DFT results

Compound & Symmetry & Method & Average volume per atom [Å³/atom] \\
\hline
BaCu$_2$ & P6/mmm, no. 191 & r2SCAN & 24.5 \\
BRbSe$_3$Tl$_2$ & P2$_1$/c, no. 14 & r2SCAN+rVV10 & 28.6 \\
YMgSn & I4/mmm & r2SCAN & 25.6 \\
AsIMg$_2$ & P6$_3$mc, no. 186 & r2SCAN & 27.0 \\
Ba2Mg3Cd & R-3m & r2SCAN+rVV10 & 32.4 \\
lithium borohydride (LiBH$_4$) & P2$_1$2$_1$2$_1$, no. 19 & r2SCAN & 8.4 \\
Cd2PtTe2Br4 & R-3m & vdW-DF3-opt2 & 28.4 \\
Br$_5$Te$_2$Zr & C2/m, no. 12 & r2SCAN+D4 & 35.0 \\
ordered Hf$_{0.5}$Ti$_{0.5}$Si & Amm2, no. 38 & LDA & 15.3 \\
AgAl$_2$Li & Fm$\bar{3}$m, no. 225 & r2SCAN & 15.5 \\
double perovskite Ca$_2$INaO$_6$ & - & r2SCAN & 12.7 \\
PdPtI8 & Cmmm & rev-vdW-DF2 & 33.5 \\
B$_3$Ca$_3$O$_9$Sc & Ama2, no. 40 & r2SCAN & 11.6 \\
Al$_2$CuLi & P4/mmm, no. 123 & r2SCAN & 13.7 \\
Ga$_5$HfO$_{14}$Sm$_3$ & P1, no. 1 & r2SCAN & 12.4 \\
IRuTh & P$\bar{3}$m1, no. 164 & r2SCAN & 31.9 \\